Simulation summary

When holes in Sr4N2S [#63] is calculated with HSE06+SOC, the Seebeck coefficient at 900 K and a carrier concentration of 1e+18 cm⁻³ is 716 μV/K, the Seebeck coefficient at 900 K and a carrier concentration of 1e+19 cm⁻³ is 524 μV/K, the Seebeck coefficient at 900 K and a carrier concentration of 1e+20 cm⁻³ is 329 μV/K and the Seebeck coefficient at 900 K and a carrier concentration of 1e+21 cm⁻³ is 154 μV/K. We ran HSE06+SOC on negative charge carriers (e⁻) in alpha-ZnSO4 and found that its Seebeck coefficient at 300 K and a carrier concentration of 1e+18 cm⁻³ is -396 μV/K, its Seebeck coefficient at 300 K and a carrier concentration of 1e+19 cm⁻³ is -206 μV/K and its Seebeck coefficient at 300 K and a carrier concentration of 1e+20 cm⁻³ is -65 μV/K. We ran r2SCAN+rVV10 and r2SCAN on BaAg2GeSe4 [#23] and found that its largest longitudinal piezoelectric stress constant is 0.07 C m⁻², its longitudinal d_max is 1.8 pC/N, its highest shear-mode piezoelectric charge coefficient is 8.1 pC/N, its abs(d_h) is 0.0 pC/N, its longitudinal g_max is 17.1 mV m/N and its maximum k_t² is 0.1 %. When Zr2PdCu3In2 [P-4m2] is calculated with r2SCAN meta-GGA, the phonon energy at 50% accumulation of the 77 K electrical resistivity is 9.6 meV.